Relaxed structures from a DFT study of P at the Σ19 (331)[1-10] symmetric tilt grain boundary in fcc Cu

They can include metastable forms and reference structures, such as a clean host or a free molecule. Learned potentials proposed many of the starting structures, and made any amorphous part.

A slab (Cu224P), relaxed in r2SCAN with the first 40 atoms held:
225
Lattice="10.1135 0 0 5.0567 11.0209 0 0 0 35.09" pbc="T T F"
Cu 2.552 3.727 16.193
Cu 5.08 3.727 16.193
Cu 7.609 3.727 16.193
Cu 10.136 3.727 16.193
Cu 6.344 9.017 16.222
Cu 8.873 9.017 16.222
Cu 11.401 9.017 16.222
Cu 13.929 9.017 16.222
Cu 5.08 7.002 16.866
Cu 7.609 7.002 16.866
Cu 10.136 7.002 16.866
Cu 12.665 7.002 16.866
Cu 1.288 1.802 16.977
Cu 3.816 1.802 16.977
Cu 6.344 1.802 16.977
Cu 8.873 1.802 16.977
Cu 3.816 5.092 17.889
Cu 6.344 5.092 17.889
Cu 8.873 5.092 17.889
Cu 11.401 5.092 17.889
Cu 6.344 10.6 18.014
Cu 8.873 10.6 18.014
Cu 11.401 10.6 18.014
Cu 13.929 10.6 18.014
Cu 3.816 7.354 18.901
Cu 6.344 7.354 18.901
Cu 8.873 7.354 18.901
Cu 11.401 7.354 18.901
Cu 2.552 1.525 19.023
Cu 5.08 1.525 19.023
Cu 7.609 1.525 19.023
Cu 10.136 1.525 19.023
Cu 3.816 3.534 19.698
Cu 6.344 3.534 19.698
Cu 8.873 3.534 19.698
Cu 11.401 3.534 19.698
Cu 5.08 9.261 19.727
Cu 7.609 9.261 19.727
Cu 10.136 9.261 19.727
Cu 12.665 9.261 19.727
P 11.407 7.836 5.846
Cu 10.125 6.014 6.423
Cu 12.687 6.014 6.423
Cu 1.292 0.42 6.458
Cu 3.816 0.411 6.462
Cu 6.349 0.42 6.464
Cu 8.881 0.412 6.462
Cu 5.094 5.938 6.47
Cu 7.604 5.937 6.47
Cu 10.13 9.367 7.061
Cu 12.68 9.368 7.061
Cu 3.808 3.945 7.154
Cu 6.349 3.91 7.155
Cu 8.889 3.945 7.153
Cu 11.405 3.949 7.162
Cu 5.094 9.433 7.178
Cu 7.602 9.431 7.179
Cu 2.555 1.932 7.932
Cu 5.082 1.918 7.934
Cu 7.613 1.918 7.935
Cu 10.141 1.932 7.933
Cu 3.845 7.438 7.998
Cu 6.347 7.442 7.969
Cu 8.849 7.438 7.999
Cu 11.403 7.418 8.127
Cu 2.559 5.357 8.823
Cu 5.082 5.367 8.819
Cu 7.611 5.366 8.819
Cu 10.134 5.355 8.822
Cu 6.347 10.899 8.829
Cu 8.894 10.865 8.806
Cu 11.403 10.86 8.815
Cu 13.912 10.865 8.806
Cu 3.823 3.304 9.611
Cu 6.347 3.313 9.605
Cu 8.87 3.303 9.61
Cu 11.404 3.308 9.615
Cu 5.083 8.866 9.646
Cu 7.61 8.865 9.646
Cu 10.13 8.874 9.666
Cu 12.676 8.874 9.665
Cu 2.562 1.291 10.442
Cu 5.087 1.292 10.443
Cu 7.608 1.292 10.442
Cu 10.132 1.291 10.44
Cu 3.814 6.826 10.447
Cu 6.346 6.825 10.444
Cu 8.88 6.825 10.448
Cu 11.403 6.816 10.485
Cu 2.556 4.75 11.243
Cu 5.081 4.758 11.236
Cu 7.612 4.758 11.235
Cu 10.136 4.75 11.242
Cu 6.347 10.313 11.299
Cu 8.873 10.321 11.308
Cu 11.404 10.319 11.311
Cu 13.934 10.32 11.309
Cu 1.289 2.713 12.077
Cu 3.82 2.718 12.083
Cu 6.347 2.72 12.079
Cu 8.874 2.717 12.083
Cu 5.081 8.295 12.098
Cu 7.611 8.295 12.098
Cu 10.138 8.298 12.111
Cu 12.669 8.298 12.112
Cu 3.816 6.22 12.857
Cu 6.346 6.22 12.856
Cu 8.876 6.22 12.856
Cu 11.403 6.211 12.874
Cu 2.552 0.719 12.97
Cu 5.081 0.72 12.972
Cu 7.611 0.72 12.972
Cu 10.142 0.719 12.97
Cu 2.554 4.166 13.686
Cu 5.083 4.171 13.683
Cu 7.611 4.171 13.684
Cu 10.141 4.166 13.687
Cu 6.348 9.754 13.807
Cu 8.874 9.754 13.81
Cu 11.403 9.756 13.81
Cu 13.934 9.755 13.808
Cu 5.085 7.679 14.486
Cu 7.611 7.679 14.486
Cu 10.141 7.679 14.49
Cu 12.668 7.679 14.49
Cu 1.292 2.16 14.576
Cu 3.82 2.159 14.575
Cu 6.349 2.162 14.574
Cu 8.877 2.16 14.574
Cu 3.818 5.635 15.269
Cu 6.346 5.634 15.271
Cu 8.876 5.634 15.267
Cu 11.403 5.632 15.278
Cu 2.553 0.103 15.591
Cu 5.082 0.104 15.591
Cu 7.61 0.104 15.592
Cu 10.137 0.104 15.591
Cu 5.079 5.649 20.298
Cu 7.609 5.649 20.297
Cu 10.137 5.648 20.299
Cu 12.665 5.648 20.299
Cu 1.288 0.157 20.623
Cu 3.817 0.157 20.624
Cu 6.345 0.157 20.623
Cu 8.873 0.157 20.625
Cu 3.813 7.694 21.319
Cu 6.342 7.695 21.32
Cu 8.87 7.694 21.319
Cu 11.399 7.694 21.319
Cu 2.55 2.192 21.416
Cu 5.079 2.192 21.416
Cu 7.607 2.192 21.416
Cu 10.136 2.192 21.416
Cu 3.813 4.269 22.096
Cu 6.342 4.27 22.094
Cu 8.87 4.269 22.096
Cu 11.399 4.269 22.096
Cu 5.078 9.71 22.215
Cu 7.606 9.71 22.215
Cu 10.135 9.709 22.216
Cu 12.663 9.709 22.215
Cu 5.078 6.257 22.919
Cu 7.606 6.257 22.919
Cu 10.135 6.257 22.921
Cu 12.663 6.257 22.921
Cu 1.286 0.733 23.041
Cu 3.814 0.733 23.042
Cu 6.342 0.733 23.041
Cu 8.87 0.733 23.041
Cu 2.551 2.803 23.804
Cu 5.08 2.803 23.803
Cu 7.607 2.803 23.804
Cu 10.136 2.803 23.804
Cu 3.815 8.259 23.814
Cu 6.343 8.259 23.815
Cu 8.871 8.259 23.814
Cu 11.4 8.259 23.815
Cu 3.814 4.83 24.587
Cu 6.343 4.83 24.587
Cu 8.871 4.83 24.587
Cu 11.399 4.83 24.588
Cu 5.079 10.301 24.665
Cu 7.607 10.301 24.665
Cu 10.136 10.301 24.665
Cu 12.664 10.301 24.665
Cu 5.079 6.823 25.435
Cu 7.608 6.823 25.436
Cu 10.136 6.823 25.436
Cu 12.664 6.823 25.436
Cu 1.287 1.327 25.458
Cu 3.815 1.327 25.458
Cu 6.344 1.326 25.457
Cu 8.872 1.327 25.457
Cu 2.55 3.383 26.229
Cu 5.079 3.382 26.229
Cu 7.607 3.382 26.228
Cu 10.136 3.382 26.229
Cu 6.343 8.855 26.263
Cu 8.872 8.855 26.263
Cu 11.4 8.855 26.264
Cu 13.929 8.855 26.263
Cu 3.815 5.426 27.104
Cu 6.343 5.426 27.104
Cu 8.872 5.426 27.104
Cu 11.4 5.426 27.105
Cu 5.08 10.936 27.141
Cu 7.609 10.936 27.141
Cu 10.137 10.936 27.141
Cu 12.665 10.936 27.141
Cu 1.287 1.922 27.895
Cu 3.815 1.922 27.895
Cu 6.344 1.922 27.895
Cu 8.872 1.922 27.895
Cu 5.08 7.401 27.911
Cu 7.608 7.401 27.911
Cu 10.137 7.402 27.913
Cu 12.665 7.401 27.912
Cu 2.552 3.931 28.595
Cu 5.08 3.932 28.595
Cu 7.609 3.932 28.594
Cu 10.137 3.932 28.595
Cu 6.346 9.416 28.613
Cu 8.874 9.417 28.614
Cu 11.402 9.417 28.615
Cu 13.93 9.416 28.614

A slab (Cu224P), relaxed in r2SCAN with the first 40 atoms held:
225
Lattice="10.1135 0 0 5.0567 11.0209 0 0 0 35.09" pbc="T T F"
Cu 2.552 3.727 16.193
Cu 5.08 3.727 16.193
Cu 7.609 3.727 16.193
Cu 10.136 3.727 16.193
Cu 6.344 9.017 16.222
Cu 8.873 9.017 16.222
Cu 11.401 9.017 16.222
Cu 13.929 9.017 16.222
Cu 5.08 7.002 16.866
Cu 7.609 7.002 16.866
Cu 10.136 7.002 16.866
Cu 12.665 7.002 16.866
Cu 1.288 1.802 16.977
Cu 3.816 1.802 16.977
Cu 6.344 1.802 16.977
Cu 8.873 1.802 16.977
Cu 3.816 5.092 17.889
Cu 6.344 5.092 17.889
Cu 8.873 5.092 17.889
Cu 11.401 5.092 17.889
Cu 6.344 10.6 18.014
Cu 8.873 10.6 18.014
Cu 11.401 10.6 18.014
Cu 13.929 10.6 18.014
Cu 3.816 7.354 18.901
Cu 6.344 7.354 18.901
Cu 8.873 7.354 18.901
Cu 11.401 7.354 18.901
Cu 2.552 1.525 19.023
Cu 5.08 1.525 19.023
Cu 7.609 1.525 19.023
Cu 10.136 1.525 19.023
Cu 3.816 3.534 19.698
Cu 6.344 3.534 19.698
Cu 8.873 3.534 19.698
Cu 11.401 3.534 19.698
Cu 5.08 9.261 19.727
Cu 7.609 9.261 19.727
Cu 10.136 9.261 19.727
Cu 12.665 9.261 19.727
Cu 1.292 0.405 6.471
Cu 3.82 0.406 6.471
Cu 6.348 0.406 6.471
Cu 8.877 0.405 6.471
Cu 5.084 5.934 6.474
Cu 7.613 5.934 6.474
Cu 10.141 5.934 6.474
Cu 12.67 5.934 6.474
Cu 3.82 3.913 7.165
Cu 6.349 3.913 7.165
Cu 8.877 3.913 7.165
Cu 11.405 3.913 7.165
Cu 5.084 9.421 7.182
Cu 7.612 9.421 7.181
Cu 10.14 9.421 7.18
Cu 12.669 9.421 7.18
Cu 2.555 1.915 7.946
Cu 5.083 1.915 7.946
Cu 7.612 1.915 7.946
Cu 10.14 1.915 7.946
Cu 3.819 7.435 7.967
Cu 6.347 7.436 7.967
Cu 8.875 7.435 7.967
Cu 11.404 7.435 7.967
Cu 2.554 5.365 8.825
Cu 5.082 5.365 8.825
Cu 7.61 5.365 8.825
Cu 10.139 5.365 8.825
Cu 6.346 10.882 8.838
Cu 8.875 10.882 8.838
Cu 11.403 10.881 8.837
Cu 13.931 10.882 8.838
Cu 3.817 3.309 9.616
Cu 6.346 3.308 9.616
Cu 8.874 3.309 9.616
Cu 11.403 3.309 9.616
Cu 5.082 8.852 9.646
Cu 7.61 8.852 9.646
Cu 10.138 8.852 9.645
Cu 12.667 8.852 9.645
Cu 3.818 6.822 10.444
Cu 6.346 6.822 10.444
Cu 8.874 6.822 10.444
Cu 11.403 6.822 10.444
Cu 2.554 1.295 10.457
Cu 5.082 1.295 10.457
Cu 7.61 1.295 10.457
Cu 10.138 1.295 10.457
Cu 2.553 4.756 11.241
Cu 5.082 4.756 11.241
Cu 7.61 4.756 11.24
Cu 10.138 4.756 11.241
Cu 6.346 10.309 11.304
Cu 8.874 10.309 11.305
Cu 11.403 10.309 11.305
Cu 13.931 10.309 11.305
Cu 1.289 2.72 12.087
Cu 3.817 2.72 12.088
Cu 6.346 2.72 12.088
Cu 8.874 2.72 12.088
Cu 5.082 8.291 12.099
Cu 7.61 8.291 12.099
Cu 10.138 8.291 12.099
Cu 12.667 8.291 12.098
Cu 3.817 6.218 12.857
Cu 6.346 6.218 12.857
Cu 8.874 6.218 12.857
Cu 11.402 6.218 12.857
Cu 2.553 0.716 12.972
Cu 5.082 0.716 12.972
Cu 7.61 0.716 12.972
Cu 10.138 0.716 12.972
Cu 2.554 4.171 13.688
Cu 5.082 4.171 13.688
Cu 7.61 4.171 13.688
Cu 10.139 4.17 13.688
Cu 6.346 9.751 13.807
Cu 8.874 9.751 13.808
Cu 11.403 9.751 13.808
Cu 13.93 9.751 13.807
Cu 5.083 7.679 14.487
Cu 7.612 7.679 14.487
Cu 10.14 7.678 14.486
Cu 12.668 7.678 14.486
Cu 1.291 2.16 14.575
Cu 3.819 2.16 14.576
Cu 6.348 2.16 14.576
Cu 8.876 2.159 14.575
Cu 3.818 5.635 15.27
Cu 6.347 5.636 15.271
Cu 8.875 5.635 15.27
Cu 11.403 5.635 15.271
Cu 2.553 0.103 15.591
Cu 5.082 0.103 15.59
Cu 7.609 0.103 15.592
Cu 10.138 0.103 15.589
Cu 5.08 5.649 20.295
Cu 10.138 5.649 20.297
Cu 12.664 5.648 20.294
Cu 7.61 5.651 20.296
Cu 1.289 0.156 20.628
Cu 3.817 0.156 20.63
Cu 6.344 0.157 20.618
Cu 8.874 0.157 20.619
Cu 3.813 7.689 21.32
Cu 6.343 7.695 21.323
Cu 8.873 7.696 21.324
Cu 11.399 7.693 21.325
Cu 2.551 2.191 21.421
Cu 5.078 2.193 21.415
Cu 7.608 2.194 21.41
Cu 10.14 2.193 21.414
Cu 3.811 4.271 22.091
Cu 6.343 4.276 22.089
Cu 8.874 4.275 22.089
Cu 11.402 4.268 22.097
Cu 5.077 9.709 22.218
Cu 7.609 9.709 22.219
Cu 10.138 9.708 22.22
Cu 12.662 9.701 22.201
Cu 5.078 6.255 22.921
Cu 7.61 6.259 22.926
Cu 10.136 6.259 22.929
Cu 12.659 6.255 22.923
Cu 1.287 0.733 23.049
Cu 6.341 0.733 23.027
Cu 8.874 0.735 23.027
Cu 3.817 0.732 23.054
Cu 2.559 2.795 23.816
Cu 5.076 2.811 23.794
Cu 7.611 2.813 23.788
Cu 10.142 2.804 23.802
Cu 3.813 8.25 23.808
Cu 6.343 8.259 23.821
Cu 8.875 8.262 23.825
Cu 11.397 8.257 23.836
Cu 3.809 4.833 24.584
Cu 6.343 4.829 24.585
Cu 8.877 4.83 24.587
Cu 11.395 4.824 24.589
Cu 12.667 10.289 24.616
Cu 5.078 10.3 24.665
Cu 7.608 10.299 24.672
Cu 10.139 10.3 24.684
Cu 8.887 1.345 25.436
Cu 6.337 1.35 25.423
Cu 5.079 6.816 25.438
Cu 7.604 6.82 25.442
Cu 12.657 6.824 25.448
Cu 1.298 1.319 25.469
Cu 3.835 1.308 25.49
Cu 10.129 6.826 25.458
Cu 2.545 3.379 26.232
Cu 5.064 3.402 26.22
Cu 7.614 3.387 26.218
Cu 10.122 3.359 26.243
Cu 13.94 8.838 26.249
Cu 6.343 8.852 26.27
Cu 8.86 8.854 26.276
Cu 11.398 8.863 26.304
Cu 12.695 10.93 26.964
Cu 3.793 5.442 27.114
Cu 6.332 5.421 27.107
Cu 8.855 5.413 27.11
Cu 11.385 5.405 27.093
Cu 5.089 10.926 27.138
Cu 7.629 10.919 27.164
Cu 10.189 10.92 27.217
Cu 1.274 1.912 27.898
Cu 3.807 1.927 27.902
Cu 6.314 1.999 27.856
Cu 5.053 7.418 27.913
Cu 7.59 7.396 27.917
Cu 8.818 1.854 27.983
Cu 10.11 7.34 27.963
Cu 12.637 7.401 27.952
Cu 2.529 3.931 28.596
Cu 7.598 3.925 28.61
Cu 10.112 3.909 28.595
Cu 5.048 3.958 28.604
Cu 6.335 9.412 28.62
Cu 13.861 9.462 28.631
P 11.301 9.219 28.698
Cu 8.903 9.387 28.669
Cu 7.13 0.215 29.227
